Calculations on TaTiCo6 (P-6m2) with MACE-MPA-0 (machine-learned potential) yield a polycrystalline shear modulus in the Voigt-Reuss-Hill approximation of 84.45 GPa, a VRH Young's modulus of 222.9 GPa, an elastic stiffness coefficient c$_{11}$ of 357.6 GPa, an elastic stiffness coefficient c$_{12}$ of 162.6 GPa, an elastic stiffness coefficient c$_{13}$ of 126.6 GPa and an elastic stiffness coefficient c$_{33}$ of 315.5 GPa.
Calculations on TiAlC2 (P4/mmm) with PET-OMAD-S (machine-learned potential) yield a polycrystalline shear modulus in the Voigt-Reuss-Hill approximation of 83.13 GPa, a VRH Young's modulus of 225.0 GPa, an elastic stiffness coefficient c$_{11}$ of 403.1 GPa, an elastic stiffness coefficient c$_{12}$ of 208.3 GPa, an elastic stiffness coefficient c$_{13}$ of 166.4 GPa and an elastic stiffness coefficient c$_{33}$ of 410.4 GPa.